{"compound": "La4Ti3O12", "space_group": "R-3", "system": "face: (0 0 1), rich: O", "method": "r2SCAN", "surface energy of the lowest termination of (001) at the O-rich limit [J/m²]": 0.92}